Calculated properties

Crystal; Symmetry; Theory; Single-crystal elastic constant C44 [GPa]; ν_VRH
rhombohedral MgTe; #166; PET-OMAD-S+D3(BJ) (machine-learned potential); 11.78; 0.309